Computed values

| crystal | space group | system | theory | result |
|---|---|---|---|---|
| AuNi2Pt3 | No. 123 | - | MACE-MPA-0 (machine-learned potential) | bulk modulus B0 207 GPa |
| Mg4AgCu | I422 | (100) surface, 6.5 Å film | GGA-PBEsol | surface energy σ 1.06 J/m2 |